Calculated properties

rev-vdW-DF2 predicts that the reaction NH3* + O* → NH2* + OH* on Al/Ni-terminated NiAl(110) (remark: this method missed its lab check) has an activation energy relative to the separately adsorbed reactants of 0.83 eV.
rev-vdW-DF2 predicts that the Ir(211) surface step *Ir(acac)2 + *O → *Ir(CH₃C(O)CC(CH₃)O)(acac) + *OH (acac: acetylacetonate) (remark: this method missed its lab check; the barrier may be too low, as DFT didn't follow the whole path; the barrier may be far too high, as the path may not begin at the reactant's lowest pose) has an activation energy relative to the separately adsorbed reactants of 2.31 eV.
rev-vdW-DF2 gives CCHC(C)O* + O* -> CCC(C)O* + OH* on Mo (110) (remark: this method missed its lab check) an activation energy relative to the separately adsorbed reactants of 2.09 eV.
r2SCAN+rVV10//rev-vdW-DF2 gives *H₂O + *O → 2 *OH over RhAl(110) (Al/Rh-terminated) (remark: the same calculation in rev-vdW-DF2 missed its lab check) an activation energy relative to the separately adsorbed reactants of 0.34 eV.
r2SCAN+rVV10//rev-vdW-DF2 gives the reaction cyclo[CCHCHCH(O)CHCH]* + O* → cyclo[CCCHCH(O)CHCH]* + OH* on Ru(10-15) (remark: the same calculation in rev-vdW-DF2 missed its lab check) an activation energy relative to the separately adsorbed reactants of 1.66 eV.
optB88-vdW//rev-vdW-DF2 predicts that the reaction NH₂* + O* → NH* + OH* on Si-terminated tetragonal WSi₂(112) (remark: the same calculation in rev-vdW-DF2 missed its lab check; the surface itself rearranges) has an activation energy relative to the separately adsorbed reactants of 1.21 eV.
rev-vdW-DF2 predicts that *Al(N(CH₃)₂)3 + *CuCl → *Al(N(CH₃)₂)3Cl + *Cu over θ-CuAl₂(001) (Al-terminated) (remark: this method missed its lab check; the surface itself rearranges) has an activation energy relative to the separately adsorbed reactants of 0.80 eV.
optB88-vdW//rev-vdW-DF2 gives Cl* + H₂O* → OH* + HCl* on Si-terminated Mo₃Si(110) (remark: the same calculation in rev-vdW-DF2 missed its lab check) an activation energy relative to the separately adsorbed reactants of 0.62 eV.